First-principles data

- monoclinic GeSi₃O₈ (C2, No. 5): optB88-vdW formation energy -2.67 eV per atom
- cubic magnesium phosphide (Pn-3m, No. 224), -0.75% biaxial strain in the (111) plane: DFT-PBE (remark: without LO-TO splitting) highest zone-center phonon 383 cm⁻¹